Sn2CrTe6 (space group C2/m, no. 12)
functional: MS-B86bl
remark: doubtful: it includes the strain energy of another functional's geometry
enthalpy of formation: -0.15 eV atom⁻¹

Al7N2P2As3 (space group Cm)
functional: SevenNet-0 (machine-learned potential)
θD^el: 406.8 K